First-principles data

## clean a-InGaZnO4 slab, Zn atom (in CH3Zn; bonded to C, and to 2 O of the surface) of reacted ZnMe2 (split into CH3Zn (on O) and CH3 (on In)), coverage = 0.86/nm2
PBEsol ΔSCF on r²SCAN+rVV10 geometries results
remark: its lab check passed, but had no case like this; one small patch, and a learned potential made the glass; other products may be lower
Zn 2p3/2 chemical shift referenced to the substrate's own Zn 2p3/2 line: 0.21 eV

## hydroxylated wurtzite ZnO(0001) with a bridging OH density of 5.6 × 10¹⁴ cm⁻², Zn atom (in C2H5O3Zn; bonded to C, and to 2 O of the surface) of the adsorbed product of the step O-ZnEt* + O3 → O-Zn(CH2CH2-OOOH)* (earlier: ZnEt2 binds at O-H and loses Et as C2H6), coverage = 0.92/nm2
HSE06 ΔSCF on r²SCAN+rVV10 geometries results
remark: its lab check passed, but had no case like this; the slab has an unscreened polarization field; the slab's own field lowers the top's lines by roughly 0.2 eV against the substrate's; the product may have lower forms
Zn 2p3/2 chemical shift referenced to the substrate's own Zn 2p3/2 line: 0.86 eV